Calculated properties

Crystal	Space group	Theory	ΔE_f [eV atom⁻¹]
hexagonal aluminum iodate	P6₃	hybrid DFT (HSE06)	-0.72
triclinic Ga₂Ge₄O₁₂	P1̄	r2SCAN+rVV10	-1.69
tetragonal Cu₂PS₄	I4̄2m	DFT (r2SCAN)	-0.33
orthorhombic CNb₃Si	Cmcm	DFT (r2SCAN)	-0.71
tetragonal magnesium zinc selenide (MgZn₃Se₄)	I4̄2m	HSEsol	-0.99
orthorhombic magnesium titanium oxide (MgTi₃O)	Cmcm	DFT (r2SCAN)	-1.07
tetragonal GeO₉V₃	P4/ncc	r2SCAN+U	-2.21
Cu2ZnGeTe4	I-4	HSE06+D3	-0.22
orthorhombic Ni₅ZnAl₂ intermetallic	Pbam	r2SCAN+rVV10	-0.45
hexagonal lanthanum yttrium selenide (LaY₃Se₄)	P6₃/mmc	r2SCAN+rVV10	-2.09
hexagonal yttrium disilicide	P6/mmm	r2SCAN+rVV10	-0.57
triclinic indium selenide (InSe₃)	P1	hybrid DFT (HSE06)	-0.36
Cr4GeS8	F-43m	DFT (r2SCAN)	-0.88
monoclinic lithium niobium oxide (LiNb₁₀O₁₈)	P2₁/c	DFT (r2SCAN)	-2.66
tetragonal FeRh₄Ga₃ intermetallic	P4/mmm	DFT (r2SCAN)	-0.64
orthorhombic zirconium copper oxide (Zr₄CuO₂)	Cmcm	DFT (r2SCAN)	-1.70